DFT-PBEsol run on PdPtAgGa [I4/mmm], +1% biaxial strain in the (001) plane finished: volume = 15 Å³/atom